DFT results

DFT (PBEsol) predicts that a (010) slab of zirconium molybdenum nitride ZrMo2N3 (space group Cmc21) (15.0-Å-thick slab) has a surface energy of 1.94 J/m2.